Computed values

| formula | system | method | remark | TS energy vs. gas-phase reactant [eV] |
|---|---|---|---|---|
| the reaction Ru(Me-amd)2(CO)2* → Ru(Me-amd)2(CO)* + CO* on Ru(0001) precovered with 4.4 C2H5 per nm² | 1.59 nm² cell, Me-amd: N,N'-dimethylacetamidinate | RPBE//rev-vdW-DF2 | the barrier may be too high, as the path starts above the reactants' lowest state; the layer rearranges into a higher form than its reference, and a lower one may exist; the search may have missed a lower arrangement of the layer | 3.16 |